Lu2HfO5 (space group Imm2, orthorhombic) | DFT-r2SCAN | magnetic moment 0.00 Bohr magnetons per atom
Hf2Ti2MoSn3 (space group C2/m, monoclinic) | DFT-r2SCAN (remark: the magnetic order is undecided) | magnetic moment 0.07 Bohr magnetons per atom
La3CuHfS7 (space group P6_3, hexagonal) | DFT-r2SCAN (remark: the magnetic order is undecided) | magnetic moment 0.01 Bohr magnetons per atom
CdSb2O6 (space group P-31m, trigonal) | optB86b-vdW | magnetic moment 0.00 Bohr magnetons per atom